Simulation summary

CHGNet 0.3.0 (machine-learned potential) gives monoclinic ordered Si1.5Ge1.5N4 (#6) (-0.5% biaxial strain in the (001) plane) a ΔE vs. the undeformed cell of 0.445 meV atom⁻¹ and an average in-plane stress (tensile positive) of -1.222 GPa. PBE gives hexagonal CuSrSb (#194) (+1% uniaxial strain along [0001]) a ΔE vs. the undeformed cell of 0.447 meV atom⁻¹ and a uniaxial stress (tension positive) of 0.535 GPa. PET-OMat-S (machine-learned potential) gives tetragonal PtCoFeTi (#99) (+3% uniaxial strain along [110]) a ΔE vs. the undeformed cell of 7.689 meV atom⁻¹ and a uniaxial stress (tension positive) of 6.139 GPa. CHGNet 0.3.0+D3(BJ) (machine-learned potential) gives ZrI4 (P-43m) (+2% biaxial strain in the (001) plane) a ΔE vs. the undeformed cell of 1.273 meV atom⁻¹ and an average in-plane stress (tensile positive) of 0.202 GPa. r2SCAN predicts that orthorhombic GeSi2O6 (#21) (-1% uniaxial strain along [001]) has a ΔE vs. the undeformed cell of 0.378 meV atom⁻¹ and a uniaxial stress (tension positive) of -0.804 GPa. PBEsol gives trigonal SiC (#156) (-1.2% biaxial strain in the (10-10) plane) a ΔE vs. the undeformed cell of 5.416 meV atom⁻¹ and an average in-plane stress (tensile positive) of -6.859 GPa. PBE gives Sr4ScNbO8 (C2/m) (+1% uniaxial strain along [010], other dimensions held) a ΔE vs. the undeformed cell of 0.976 meV atom⁻¹ and a uniaxial stress (tension positive) of 2.224 GPa. PET-OMat-S+D3(BJ) (machine-learned potential) gives trigonal ordered GaSe0.75S0.25 (#156) (+2% uniaxial strain along [1-100], other dimensions held) a ΔE vs. the undeformed cell of 2.750 meV atom⁻¹ and a uniaxial stress (tension positive) of 1.821 GPa.